Formula; Symmetry; Theory; Remark; Average electron effective mass [m₀]
Ag₂Hg₂P₂Se₃S₅; P1; rMS-RPBEl; -; 0.26
Ir₄P₄TeSe₃; R3; mBEEF; -; 0.68
CsLiCdSe₂; I4̄m2; MN15-L; -; 0.23
Cs2CaMgAs2; P-4m2; r2SCAN+rVV10; -; 0.25
Sr2LuAsO6; C2/m; DFT (PBEsol); doubtful; 0.40
Mg2GeO4; Imma; r2SCAN meta-GGA; -; 0.34
MgY₂HfO₆; R3̄; HSE06 hybrid DFT; -; 0.60
K₃La₂YTe₆; C2/m; DFT-LDA; doubtful; 0.45
Rb₃Cr₃Se₂S₄; P1; MS-B86bl; doubtful; 0.57
CdSnGeO₄; Pmc2₁; DFT (PBEsol); doubtful; 0.67
Na2LiO3; Cm; r2SCAN+D3(BJ); -; 0.70
BeZnIBr3; P1; DFT-LDA; -; 0.55
CdInAsS; R3m; r2SCAN meta-GGA; -; 0.06
Al₃InPAsSb₂; Cm; HSE06 hybrid DFT; -; 0.14
CdZn₃SeTe₃; R3m; DFT (PBEsol); -; 0.08
InAl₃BiAs₃; Pm; r2SCAN+SOC; -; 0.08
Rb₂CaMgBi₂; P4̄m2; r2SCAN meta-GGA; -; 0.12
LiIrTe₂; P3̄m1; TASK; -; 0.52
Ba₂As₂O₇; Imma; r2SCAN+D3(BJ); -; 0.33
ScInPbBr₆; P312; DFT (PBEsol); -; 2.88
AlAsO₄; F4̄3m; r2SCAN-L; -; 0.53
Sr₂AlNbO₆; P4/mmm; r2SCAN+rVV10; -; 0.43
HgSbO₂I; P2₁/m; AM05+U; -; 1.17
GaBNAs; P6̄m2; r2SCAN meta-GGA; -; 0.13
Cd₄ZnTe₅; Imm2; r2SCAN meta-GGA; -; 0.09
Ba₂SrO₃; P3̄m1; DFT (PBEsol); -; 0.51
Pb₂BO₃Br; P321; DFT (PBEsol); -; 0.93
Fr₂NaGaCl₆; Fm3̄m; N12; -; 0.49
BaSrHgSb₂; Cmc2₁; HSE06 hybrid DFT; -; 0.12
Sr₄GeSe₅; I4; vdW-DF2; -; 0.49
LiCuInAlSe₄; I4̄; rSCAN; -; 0.19
BaCu₂HfTe₄; I222; DFT (PBEsol); -; 0.41